AcBbA BcCaB → AcBbA CaAbC sliding pathway of bilayer α-In2Se3 with its four-coordinate sides face to face, under a normal load of 1 GPa, stacking sequence read from the bottom, uppercase = anion / r²SCAN+rVV10 (remark: not checked against measurements; a layer's own planes slip at some shifts, so it may keep its form only by symmetry; a change to the β form may be easier than sliding) / interlayer slip barrier 31.63 meV per unit cell / area-normalised energy barrier to interlayer sliding 2.252 meV Å⁻²